Computed values

Task: estimate the DFT-LDA result for CHf2Zr2 (P4/mmm) ((1,1) superlattice).
Answer: density of states within about 0.4 eV of the Fermi level 1.033 states/eV per atom